{"formula": "bare C54-TiSi2(001)", "case": "surface Ti atom (bonded to 7 Si, and to N of the adsorbate; 0.3 Å above the adsorbate-free surface's top heavy atom) beside intact adsorbed W(NtBu)2(NMe2)2, coverage 0.64 per nm²", "xc": "r2SCAN ΔSCF on r2SCAN+rVV10 geometries", "remark": "its lab check passed, but had no case like this; the thin slab distorts; the surface is metastable, as it has a lower form; partly dissociated, with a bond stretched by over 18%; a bond of the surface opens", "core-level Ti 2p3/2 binding-energy shift (relative to the substrate's own line) [eV]": 0.80, "initial-state part of the Ti 2p3/2 shift (relative to the substrate's own line) [eV]": 0.91, "final-state (screening) part of the Ti 2p3/2 shift (relative to the substrate's own line) [eV]": -0.11}